Simulation summary

formula, symmetry, method, result
Y2ScRu9, R-3m, SevenNet-0 (machine-learned potential), ΔH_f -0.2 eV atom⁻¹
orthorhombic Y3NbO7, Pnma, DFT (PBEsol), polycrystalline shear wave velocity 3.747 km/s; Debye temperature from elastic wave velocities 527.6 K